{"formula": "Ga2O3 in non-crystalline form", "case": "one triplet O2 molecule, at one cell's bottleneck, in a ring of 5 Ga and 5 O atoms, centred 1.44 Å from the nearest atom of the undisturbed glass, closest contact O to Ga 2.17 Å", "xc": "r2SCAN+rVV10", "remark": "a learned potential made the glass; bonds of the glass change; the search can miss sites where the gas takes an electron or reacts; the gas is partly an ion, which semilocal DFT favours", "site-to-site jump distance across the barrier [angstrom]": 3.1, "largest net atomic displacement in the glass network on barrier crossing [angstrom]": 1.1, "saddle-point energy of that single hop relative to its higher-energy endpoint (lower-precision settings) [eV]": 0.22, "E_TS − E(deeper site) for that single hop at coarser settings [eV]": 1.47}
{"formula": "As2Se3 in non-crystalline form", "case": "one N2 molecule, bottleneck of one cell, d(center–nearest atom) = 2.17 Å in the unperturbed host, guest–host d_min = 2.96 Å for N···As", "xc": "r2SCAN+rVV10", "remark": "a learned potential made the glass; one of the path's saddles is unconfirmed, so the barrier may be too low; a lower path may be missing; the top is approximate, as no saddle converged", "site-to-site jump distance across the barrier [angstrom]": 1.7, "largest net atomic displacement in the glass network on barrier crossing [angstrom]": 1.8, "saddle-point energy of that single hop relative to its higher-energy endpoint (lower-precision settings) [eV]": 0.12, "E_TS − E(deeper site) for that single hop at coarser settings [eV]": 0.13}
{"formula": "GeS2 in non-crystalline form", "case": "one Kr atom, bottleneck of one cell, d(center–nearest atom) = 1.94 Å in the unperturbed host, guest–host d_min = 3.22 Å for Kr···S", "xc": "r2SCAN+rVV10", "remark": "a learned potential made the glass", "site-to-site jump distance across the barrier [angstrom]": 4.8, "largest net atomic displacement in the glass network on barrier crossing [angstrom]": 0.9, "saddle-point energy of that single hop relative to its higher-energy endpoint (lower-precision settings) [eV]": 0.19, "E_TS − E(deeper site) for that single hop at coarser settings [eV]": 0.81}
{"formula": "La2Si2O7 in non-crystalline form", "case": "one Ne atom, at one cell's bottleneck, in a ring of 3 La, 1 Si and 4 O atoms, centred 1.3 Å from the nearest atom of the undisturbed glass, closest contact Ne to O 2.42 Å", "xc": "r2SCAN+rVV10", "remark": "a learned potential made the glass; bonds of the glass change", "site-to-site jump distance across the barrier [angstrom]": 5.5, "largest net atomic displacement in the glass network on barrier crossing [angstrom]": 0.2, "saddle-point energy of that single hop relative to its higher-energy endpoint (lower-precision settings) [eV]": 0.83, "E_TS − E(deeper site) for that single hop at coarser settings [eV]": 1.57}